Compound, Space group, System, Functional, Result
vanadium trifluoride, "Pm-3m, #221", "neutral Cu interstitial (Cu_{i}), 32-atom cell", r2SCAN, D(E) averaged from about 0.4 eV below to about 0.4 eV above E_F 0.585 states/eV per atom; spin polarisation of the electronic states near the Fermi level 98.71 %; total magnetic moment per cell 17 μB; largest local spin magnetic moment μ_spin 1.740 μB
CoAg3C6N6, "P-31m, #162", -, r2SCAN, calculated largest energy gap near the Fermi level 3.492 eV; calculated E_LUMO − E_HOMO 3.492 eV